DFT results

When orthorhombic Cs2ZnSi in Cmcm (-3% biaxial (001) strain at constant perpendicular cell length) is calculated with HSE06, the average nearest-neighbor distance ⟨dNN⟩ is 3.038 angstrom, the shortest Cs nearest-neighbour distance is 3.716 angstrom and the distance from Cs to its farthest first-shell neighbor is 4.305 angstrom.
We ran PBEsol+DMFT on SnMn2SeS2 in C2/m (remark: not the ground state) and found that its largest long-lived d-shell local moment in the paramagnetic state is 3.409 μB and its maximum instantaneous local moment of a d shell is 3.613 μB.